Relaxed structures from a DFT study of interstitial N at the threading edge (a-type) dislocation in GaN (P63mc)

They can include metastable forms and reference structures, such as a clean host or a free molecule. Learned potentials proposed many of the starting structures, and made any amorphous part.

The defect in the perfect supercell (Ga336N337, charge -1), relaxed in r2SCAN:
673
Lattice="17.5099 -19.2996 0 20.6935 19.2996 0 0 0 10.3674" pbc="T T T"
Ga 19.085 -14.683 0.002
Ga 17.503 -11.937 0
Ga 20.692 -11.943 -0.001
Ga 22.287 -9.189 -0.001
Ga 25.47 -9.191 0
Ga 23.879 -6.433 0
Ga 27.06 -6.434 0
Ga 30.242 -6.435 0
Ga 22.288 -3.675 0
Ga 25.468 -3.676 0.001
Ga 28.649 -3.677 0.001
Ga 31.829 -3.677 0.001
Ga 1.532 -0.908 0.031
Ga 20.697 -0.917 -0.001
Ga 23.877 -0.917 0
Ga 27.056 -0.918 0.001
Ga 30.234 -0.918 0.001
Ga 33.41 -0.918 0.002
Ga 36.581 -0.917 0.003
Ga 22.285 1.841 -0.001
Ga 25.466 1.841 0
Ga 28.647 1.84 0
Ga 31.828 1.839 0
Ga 35.009 1.84 0
Ga 3.144 1.881 0.03
Ga 6.386 1.868 0.019
Ga 11.142 10.108 0
Ga 14.324 10.107 -0.001
Ga 17.507 10.108 -0.001
Ga 15.914 12.865 0
Ga 19.097 12.865 -0.001
Ga 17.501 15.622 0
Ga 23.858 15.592 0.02
N 4.78 -0.923 1.823
N 17.49 -17.453 1.949
N 11.141 -11.951 1.949
N 9.555 -9.199 1.945
N 12.737 -9.193 1.947
N 15.919 -9.188 1.95
N 7.969 -6.448 1.939
N 11.152 -6.44 1.941
N 14.333 -6.434 1.946
N 17.516 -6.432 1.95
N 6.379 -3.707 1.896
N 9.566 -3.684 1.93
N 12.748 -3.679 1.941
N 15.928 -3.675 1.947
N 7.992 -0.914 1.896
N 11.163 -0.92 1.938
N 14.341 -0.918 1.945
N 17.519 -0.916 1.949
N 9.557 1.836 1.939
N 12.741 1.838 1.944
N 15.923 1.84 1.948
N 11.144 4.595 1.948
N 14.328 4.595 1.949
N 25.467 7.353 1.949
N 28.65 7.351 1.948
N 23.876 10.11 1.948
N 27.061 10.106 1.944
N 25.472 12.862 1.939
N 15.907 -14.699 1.952
N 19.089 -14.691 1.954
N 22.284 -14.702 1.951
N 14.322 -11.946 1.95
N 17.504 -11.94 1.952
N 20.692 -11.943 1.952
N 23.878 -11.945 1.952
N 19.103 -9.187 1.952
N 22.287 -9.188 1.953
N 25.47 -9.19 1.953
N 20.698 -6.431 1.952
N 23.879 -6.432 1.953
N 27.06 -6.433 1.954
N 30.242 -6.434 1.954
N 19.108 -3.674 1.951
N 22.289 -3.674 1.953
N 25.469 -3.675 1.954
N 28.649 -3.676 1.954
N 31.829 -3.677 1.954
N 1.554 -0.901 1.968
N 20.698 -0.916 1.952
N 23.877 -0.917 1.953
N 27.056 -0.917 1.954
N 30.235 -0.918 1.954
N 33.413 -0.918 1.954
N 36.59 -0.917 1.955
N 6.387 1.85 1.96
N 19.105 1.841 1.951
N 22.285 1.841 1.952
N 25.466 1.84 1.953
N 28.646 1.839 1.953
N 31.826 1.839 1.953
N 35.005 1.841 1.952
N 3.148 1.859 1.968
N 7.96 4.598 1.953
N 17.511 4.596 1.951
N 20.693 4.598 1.952
N 23.875 4.597 1.952
N 27.057 4.596 1.951
N 30.238 4.595 1.951
N 33.42 4.595 1.951
N 9.552 7.353 1.952
N 12.734 7.351 1.951
N 15.917 7.352 1.952
N 19.1 7.353 1.952
N 22.284 7.354 1.951
N 11.142 10.109 1.953
N 14.324 10.108 1.953
N 17.507 10.108 1.952
N 20.691 10.108 1.952
N 15.914 12.865 1.953
N 19.097 12.865 1.953
N 22.28 12.864 1.953
N 17.501 15.622 1.953
N 20.688 15.622 1.952
N 23.875 15.6 1.961
Ga 3.195 -1.822 2.508
Ga 6.374 -1.841 2.464
Ga 4.767 0.9 2.507
Ga 14.32 -15.622 2.591
Ga 17.502 -15.62 2.59
Ga 20.686 -15.613 2.597
Ga 12.733 -12.867 2.589
Ga 15.915 -12.864 2.59
Ga 19.097 -12.859 2.591
Ga 22.284 -12.869 2.59
Ga 11.145 -10.113 2.586
Ga 14.328 -10.109 2.588
Ga 17.51 -10.105 2.59
Ga 20.695 -10.109 2.591
Ga 23.878 -10.111 2.591
Ga 27.06 -10.112 2.591
Ga 9.558 -7.358 2.58
Ga 12.74 -7.354 2.584
Ga 15.922 -7.351 2.588
Ga 19.105 -7.352 2.59
Ga 22.288 -7.353 2.591
Ga 25.469 -7.354 2.592
Ga 28.651 -7.354 2.592
Ga 4.785 -4.591 2.58
Ga 7.967 -4.599 2.565
Ga 11.152 -4.599 2.577
Ga 14.334 -4.596 2.584
Ga 17.516 -4.595 2.588
Ga 20.697 -4.595 2.591
Ga 23.878 -4.595 2.592
Ga 27.059 -4.596 2.592
Ga 30.241 -4.596 2.592
Ga 9.56 -1.842 2.565
Ga 12.746 -1.84 2.58
Ga 15.926 -1.838 2.586
Ga 19.107 -1.837 2.59
Ga 22.287 -1.837 2.591
Ga 25.467 -1.838 2.592
Ga 28.647 -1.838 2.593
Ga 31.827 -1.839 2.593
Ga 35.007 -1.838 2.592
Ga 1.573 0.928 2.604
Ga 7.961 0.908 2.579
Ga 11.144 0.916 2.579
Ga 14.329 0.919 2.585
Ga 17.512 0.921 2.588
Ga 20.695 0.922 2.591
Ga 23.876 0.921 2.591
Ga 27.057 0.921 2.592
Ga 30.238 0.92 2.592
Ga 33.419 0.92 2.592
Ga 36.601 0.922 2.591
Ga 6.365 3.672 2.601
Ga 9.548 3.669 2.584
Ga 12.733 3.674 2.586
Ga 15.918 3.677 2.588
Ga 19.102 3.679 2.59
Ga 22.284 3.679 2.591
Ga 25.466 3.679 2.591
Ga 28.648 3.678 2.591
Ga 31.831 3.677 2.591
Ga 7.959 6.43 2.591
Ga 11.141 6.429 2.589
Ga 14.325 6.432 2.589
Ga 17.509 6.434 2.59
Ga 20.693 6.437 2.59
Ga 23.876 6.437 2.589
Ga 27.058 6.436 2.588
Ga 30.241 6.434 2.588
Ga 12.733 9.188 2.591
Ga 15.917 9.19 2.591
Ga 19.101 9.192 2.591
Ga 22.286 9.195 2.589
Ga 25.469 9.195 2.586
Ga 28.652 9.191 2.585
Ga 14.324 11.946 2.592
Ga 17.508 11.948 2.591
Ga 20.693 11.95 2.591
Ga 27.063 11.95 2.58
Ga 23.88 11.954 2.584
Ga 15.914 14.704 2.592
Ga 19.1 14.706 2.591
Ga 22.285 14.708 2.602
Ga 20.678 17.462 2.597
N 6.455 -1.888 4.391
N 14.319 -15.622 4.543
N 17.5 -15.617 4.543
N 20.684 -15.605 4.542
N 12.733 -12.868 4.542
N 15.915 -12.863 4.543
N 19.097 -12.854 4.542
N 22.285 -12.862 4.543
N 11.149 -10.116 4.538
N 14.331 -10.111 4.54
N 17.511 -10.103 4.542
N 20.695 -10.105 4.544
N 23.878 -10.108 4.544
N 27.06 -10.111 4.544
N 9.567 -7.367 4.531
N 12.747 -7.359 4.536
N 15.926 -7.352 4.54
N 19.107 -7.35 4.543
N 22.289 -7.351 4.544
N 25.469 -7.353 4.545
N 28.651 -7.354 4.545
N 4.78 -4.588 4.534
N 7.987 -4.618 4.514
N 11.166 -4.606 4.529
N 14.342 -4.598 4.536
N 17.52 -4.595 4.541
N 20.699 -4.594 4.543
N 23.879 -4.595 4.545
N 27.058 -4.596 4.545
N 30.238 -4.597 4.545
N 3.164 -1.824 4.475
N 9.587 -1.85 4.513
N 12.758 -1.843 4.531
N 15.933 -1.838 4.538
N 19.11 -1.837 4.542
N 22.288 -1.837 4.544
N 25.467 -1.838 4.545
N 28.645 -1.839 4.545
N 31.823 -1.84 4.545
N 35.001 -1.84 4.544
N 4.753 0.927 4.474
N 7.957 0.911 4.533
N 11.147 0.918 4.533
N 14.332 0.92 4.538
N 17.514 0.921 4.542
N 20.695 0.921 4.544
N 23.876 0.921 4.545
N 27.056 0.92 4.545
N 30.236 0.919 4.545
N 33.416 0.919 4.545
N 36.598 0.922 4.544
N 9.55 3.671 4.538
N 12.736 3.676 4.539
N 15.92 3.678 4.541
N 19.102 3.679 4.543
N 22.284 3.678 4.544
N 25.466 3.677 4.544
N 28.647 3.677 4.544
N 31.829 3.676 4.543
N 7.958 6.431 4.544
N 11.142 6.431 4.542
N 14.326 6.433 4.543
N 17.509 6.434 4.543
N 20.693 6.436 4.543
N 23.875 6.435 4.543
N 27.058 6.434 4.542
N 30.241 6.432 4.542
N 12.733 9.188 4.544
N 15.916 9.19 4.544
N 19.1 9.191 4.544
N 22.285 9.193 4.542
N 25.468 9.191 4.539
N 28.653 9.188 4.538
N 14.322 11.945 4.545
N 17.506 11.946 4.545
N 20.692 11.95 4.544
N 27.063 11.947 4.534
N 23.879 11.952 4.538
N 15.91 14.702 4.545
N 19.093 14.703 4.544
N 20.669 17.459 4.543
N 1.572 0.929 4.551
N 6.362 3.669 4.553
N 22.286 14.713 4.553
Ga 4.844 -0.96 4.998
Ga 6.39 -3.674 5.147
Ga 7.971 -0.94 5.147
Ga 17.499 -17.458 5.19
Ga 15.912 -14.702 5.182
Ga 19.093 -14.697 5.18
Ga 22.282 -14.707 5.185
Ga 11.143 -11.951 5.179
Ga 23.877 -11.95 5.182
Ga 14.325 -11.947 5.181
Ga 17.506 -11.942 5.181
Ga 20.693 -11.947 5.182
Ga 9.556 -9.197 5.175
Ga 12.738 -9.194 5.177
Ga 15.92 -9.188 5.18
Ga 19.104 -9.189 5.182
Ga 22.287 -9.191 5.183
Ga 25.469 -9.192 5.183
Ga 7.972 -6.443 5.165
Ga 11.152 -6.44 5.171
Ga 14.334 -6.434 5.176
Ga 17.515 -6.433 5.18
Ga 20.697 -6.433 5.182
Ga 23.879 -6.434 5.184
Ga 27.06 -6.435 5.184
Ga 30.242 -6.435 5.184
Ga 9.567 -3.684 5.158
Ga 12.748 -3.679 5.171
Ga 15.928 -3.676 5.178
Ga 19.108 -3.675 5.181
Ga 22.288 -3.675 5.183
Ga 25.469 -3.676 5.184
Ga 28.649 -3.677 5.184
Ga 31.831 -3.677 5.184
Ga 1.588 -0.92 5.162
Ga 11.16 -0.925 5.164
Ga 14.339 -0.919 5.175
Ga 17.518 -0.917 5.18
Ga 20.697 -0.917 5.182
Ga 23.877 -0.917 5.184
Ga 27.057 -0.918 5.184
Ga 30.236 -0.919 5.184
Ga 33.416 -0.919 5.183
Ga 36.597 -0.917 5.181
Ga 3.182 1.839 5.162
Ga 6.337 1.8 5.173
Ga 9.543 1.827 5.175
Ga 12.733 1.835 5.176
Ga 15.919 1.839 5.179
Ga 19.103 1.841 5.181
Ga 22.285 1.841 5.183
Ga 25.466 1.841 5.183
Ga 28.647 1.84 5.183
Ga 31.829 1.839 5.183
Ga 35.011 1.839 5.183
Ga 7.953 4.584 5.179
Ga 11.138 4.589 5.178
Ga 14.324 4.594 5.18
Ga 17.509 4.597 5.181
Ga 20.693 4.599 5.182
Ga 23.875 4.599 5.182
Ga 27.057 4.598 5.182
Ga 30.24 4.596 5.182
Ga 33.423 4.595 5.182
Ga 9.549 7.347 5.181
Ga 12.732 7.349 5.182
Ga 15.916 7.352 5.182
Ga 19.101 7.355 5.182
Ga 22.285 7.358 5.181
Ga 25.467 7.357 5.18
Ga 28.65 7.354 5.179
Ga 11.141 10.106 5.183
Ga 14.324 10.107 5.183
Ga 17.508 10.11 5.183
Ga 20.694 10.114 5.181
Ga 23.878 10.118 5.178
Ga 27.061 10.114 5.176
Ga 15.915 12.865 5.183
Ga 19.1 12.868 5.182
Ga 22.289 12.877 5.179
Ga 25.473 12.88 5.176
Ga 17.505 15.623 5.183
Ga 20.691 15.627 5.185
Ga 23.893 15.668 5.173
N 5.262 -1.198 6.752
N 17.481 -17.447 7.14
N 15.902 -14.696 7.135
N 19.064 -14.66 7.131
N 22.28 -14.689 7.139
N 11.142 -11.957 7.132
N 14.321 -11.946 7.134
N 17.496 -11.93 7.133
N 20.691 -11.937 7.136
N 23.879 -11.942 7.135
N 9.562 -9.216 7.127
N 12.74 -9.198 7.13
N 15.918 -9.185 7.133
N 19.103 -9.185 7.135
N 22.288 -9.186 7.136
N 25.471 -9.188 7.136
N 7.994 -6.495 7.115
N 11.162 -6.451 7.125
N 14.338 -6.436 7.129
N 17.517 -6.431 7.133
N 20.699 -6.431 7.135
N 23.88 -6.431 7.137
N 27.06 -6.433 7.137
N 30.241 -6.435 7.137
N 6.463 -3.812 7.096
N 9.598 -3.702 7.114
N 12.763 -3.681 7.125
N 15.934 -3.675 7.131
N 19.111 -3.674 7.134
N 22.29 -3.674 7.136
N 25.469 -3.675 7.137
N 28.648 -3.676 7.137
N 31.826 -3.677 7.137
N 1.465 -0.908 7.11
N 8.126 -0.934 7.095
N 11.216 -0.918 7.115
N 14.36 -0.916 7.127
N 17.526 -0.915 7.132
N 20.7 -0.916 7.135
N 23.878 -0.916 7.136
N 27.055 -0.917 7.137
N 30.23 -0.918 7.137
N 33.399 -0.917 7.135
N 36.55 -0.911 7.132
N 6.343 1.84 7.132
N 9.549 1.836 7.127
N 12.742 1.84 7.129
N 15.925 1.841 7.132
N 19.106 1.841 7.135
N 22.286 1.841 7.136
N 25.465 1.84 7.136
N 28.645 1.84 7.136
N 31.823 1.84 7.136
N 34.999 1.843 7.136
N 3.11 1.938 7.109
N 7.963 4.6 7.132
N 11.143 4.594 7.132
N 14.328 4.596 7.133
N 17.511 4.597 7.134
N 20.694 4.598 7.135
N 23.875 4.597 7.135
N 27.056 4.596 7.135
N 30.237 4.595 7.135
N 33.418 4.595 7.135
N 28.649 7.349 7.132
N 9.552 7.354 7.135
N 12.734 7.351 7.135
N 15.917 7.352 7.135
N 19.1 7.352 7.135
N 22.284 7.354 7.135
N 25.466 7.353 7.133
N 11.142 10.109 7.136
N 14.324 10.107 7.136
N 17.506 10.107 7.136
N 20.69 10.108 7.134
N 23.876 10.111 7.132
N 27.06 10.105 7.129
N 15.912 12.863 7.137
N 19.094 12.862 7.136
N 22.28 12.861 7.132
N 25.468 12.871 7.127
N 17.495 15.621 7.137
N 20.674 15.618 7.139
N 23.861 15.642 7.133
Ga 4.792 -4.563 7.745
Ga 6.604 -1.974 7.706
Ga 7.941 0.888 7.745
Ga 14.317 -15.622 7.774
Ga 17.496 -15.614 7.774
Ga 20.655 -15.563 7.771
Ga 12.733 -12.869 7.773
Ga 15.913 -12.862 7.773
Ga 22.285 -12.858 7.776
Ga 19.088 -12.84 7.775
Ga 11.151 -10.121 7.77
Ga 14.33 -10.111 7.772
Ga 17.508 -10.1 7.774
Ga 20.695 -10.105 7.775
Ga 23.879 -10.109 7.775
Ga 27.061 -10.111 7.775
Ga 9.576 -7.383 7.765
Ga 12.748 -7.361 7.768
Ga 15.925 -7.351 7.771
Ga 19.107 -7.35 7.774
Ga 22.288 -7.352 7.775
Ga 25.47 -7.353 7.776
Ga 28.651 -7.354 7.776
Ga 8.027 -4.669 7.756
Ga 11.175 -4.612 7.76
Ga 14.344 -4.599 7.768
Ga 17.52 -4.595 7.772
Ga 20.699 -4.594 7.774
Ga 23.879 -4.595 7.776
Ga 27.059 -4.596 7.776
Ga 30.239 -4.597 7.776
Ga 9.65 -1.859 7.756
Ga 12.777 -1.842 7.765
Ga 15.937 -1.838 7.77
Ga 19.111 -1.836 7.773
Ga 22.288 -1.837 7.775
Ga 25.467 -1.837 7.776
Ga 28.644 -1.838 7.776
Ga 31.819 -1.839 7.776
Ga 34.985 -1.839 7.776
N 4.394 -0.701 7.802
Ga 1.58 0.924 7.76
Ga 11.143 0.915 7.759
Ga 14.33 0.92 7.768
Ga 17.514 0.921 7.772
Ga 20.695 0.922 7.774
Ga 23.876 0.921 7.775
Ga 27.056 0.921 7.775
Ga 30.236 0.92 7.775
Ga 33.415 0.92 7.775
Ga 36.593 0.924 7.774
Ga 6.369 3.681 7.77
Ga 9.547 3.667 7.769
Ga 12.733 3.675 7.769
Ga 15.918 3.677 7.772
Ga 19.102 3.679 7.773
Ga 22.284 3.68 7.774
Ga 25.466 3.679 7.774
Ga 28.647 3.678 7.774
Ga 31.829 3.677 7.774
Ga 7.96 6.432 7.773
Ga 11.141 6.429 7.772
Ga 14.325 6.432 7.773
Ga 17.509 6.434 7.774
Ga 20.693 6.437 7.774
Ga 23.875 6.437 7.773
Ga 27.057 6.436 7.772
Ga 30.241 6.433 7.772
Ga 12.733 9.187 7.775
Ga 15.916 9.189 7.775
Ga 19.101 9.191 7.774
Ga 22.286 9.195 7.772
Ga 25.468 9.194 7.769
Ga 28.652 9.19 7.768
Ga 14.323 11.945 7.775
Ga 17.506 11.946 7.775
Ga 20.691 11.948 7.773
Ga 23.881 11.956 7.769
Ga 27.063 11.951 7.76
Ga 15.91 14.701 7.776
Ga 19.091 14.7 7.776
Ga 22.279 14.7 7.77
Ga 20.618 17.463 7.772
Ga 2.968 -1.866 7.87
Ga 4.692 1.116 7.869
N 14.317 -15.621 9.727
N 17.498 -15.613 9.728
N 20.669 -15.581 9.726
N 12.733 -12.868 9.726
N 15.914 -12.861 9.727
N 22.284 -12.855 9.729
N 19.092 -12.844 9.728
N 11.149 -10.117 9.723
N 14.33 -10.11 9.725
N 17.51 -10.1 9.726
N 20.695 -10.102 9.727
N 23.879 -10.105 9.728
N 27.062 -10.107 9.728
N 9.567 -7.368 9.718
N 12.747 -7.358 9.721
N 15.926 -7.35 9.724
N 25.469 -7.351 9.729
N 28.651 -7.353 9.729
N 19.107 -7.349 9.727
N 22.288 -7.35 9.728
N 4.769 -4.593 9.702
N 7.99 -4.622 9.707
N 11.166 -4.606 9.714
N 14.342 -4.598 9.721
N 17.52 -4.594 9.725
N 20.699 -4.594 9.727
N 23.878 -4.594 9.729
N 27.058 -4.596 9.729
N 30.237 -4.597 9.729
N 6.43 -1.874 9.65
N 9.592 -1.85 9.707
N 12.759 -1.842 9.718
N 15.933 -1.838 9.723
N 19.11 -1.837 9.726
N 22.288 -1.837 9.728
N 25.466 -1.838 9.729
N 28.644 -1.839 9.729
N 31.82 -1.84 9.729
N 34.99 -1.841 9.729
N 1.577 0.926 9.721
N 7.956 0.924 9.702
N 11.149 0.917 9.714
N 14.333 0.92 9.721
N 17.514 0.921 9.725
N 20.695 0.921 9.727
N 23.875 0.92 9.728
N 27.055 0.92 9.729
N 30.235 0.919 9.729
N 33.414 0.92 9.728
N 36.593 0.922 9.728
N 6.377 3.705 9.723
N 9.553 3.677 9.723
N 12.737 3.676 9.723
N 15.92 3.677 9.725
N 19.102 3.678 9.727
N 22.284 3.678 9.727
N 25.466 3.677 9.727
N 28.647 3.677 9.727
N 31.829 3.677 9.727
N 7.963 6.443 9.726
N 11.143 6.433 9.726
N 14.326 6.433 9.726
N 17.509 6.433 9.727
N 20.692 6.434 9.727
N 23.875 6.434 9.726
N 27.058 6.433 9.725
N 30.241 6.432 9.725
N 12.733 9.189 9.728
N 15.915 9.189 9.728
N 19.098 9.188 9.727
N 22.284 9.191 9.726
N 25.468 9.19 9.723
N 28.653 9.188 9.721
N 14.321 11.945 9.729
N 17.503 11.944 9.728
N 20.684 11.939 9.726
N 23.875 11.947 9.723
N 27.065 11.945 9.715
N 15.907 14.701 9.729
N 19.087 14.7 9.729
N 22.262 14.682 9.723
N 20.641 17.461 9.727
N 3.049 -1.9 9.821
N 4.762 1.064 9.821
Ga 4.747 -0.904 10.041
Ga 6.38 -3.69 10.32
Ga 9.567 -3.684 10.347
Ga 7.979 -0.923 10.32
Ga 9.547 1.83 10.35
Ga 25.473 12.875 10.35
Ga 17.498 -17.457 10.36
Ga 15.91 -14.701 10.366
Ga 22.282 -14.701 10.363
Ga 11.142 -11.951 10.364
Ga 14.324 -11.947 10.365
Ga 23.877 -11.946 10.366
Ga 9.556 -9.198 10.361
Ga 12.738 -9.193 10.362
Ga 15.918 -9.187 10.365
Ga 19.103 -9.187 10.366
Ga 7.971 -6.446 10.356
Ga 11.153 -6.439 10.356
Ga 14.333 -6.434 10.361
Ga 17.515 -6.432 10.364
Ga 20.697 -6.432 10.366
Ga 12.747 -3.679 10.356
Ga 15.927 -3.676 10.362
Ga 19.108 -3.675 10.365
Ga 11.162 -0.922 10.356
Ga 14.339 -0.919 10.361
Ga 17.518 -0.917 10.364
Ga 12.735 1.836 10.358
Ga 15.92 1.839 10.363
Ga 19.103 1.841 10.365
Ga 7.963 4.603 10.365
Ga 11.141 4.591 10.362
Ga 14.325 4.594 10.363
Ga 17.509 4.596 10.365
Ga 20.693 4.598 10.366
Ga 23.875 4.599 10.366
Ga 27.057 4.598 10.366
Ga 30.239 4.596 10.366
Ga 33.422 4.595 10.366
Ga 12.733 7.35 10.365
Ga 9.552 7.353 10.366
Ga 15.916 7.351 10.366
Ga 19.1 7.353 10.366
Ga 22.285 7.356 10.365
Ga 25.467 7.356 10.364
Ga 28.65 7.354 10.363
Ga 20.69 10.108 10.366
Ga 23.878 10.114 10.362
Ga 27.061 10.113 10.358
Ga 22.277 12.859 10.366
Ga 20.686 15.624 10.364
